A surface Ga atom (bonded to 5 O, and to O of the adsorbate; 1.8 Å below the adsorbate-free surface's top heavy atom) beside reacted acetylacetone (enol) (split into C5H7O2 (on Ga) and H (on O)) on hydroxylated β-Ga2O3(010), with 5.8 terminal OH and 5.8 bridging OH per nm² (coverage 0.73 per nm²) was studied in HSE06 ΔSCF on r2SCAN+rVV10 geometries (remark: its lab check passed, but had no case like this; other products may be lower), where its core-level Ga 2p3/2 binding-energy shift (relative to the substrate's own line) equals -0.13 eV.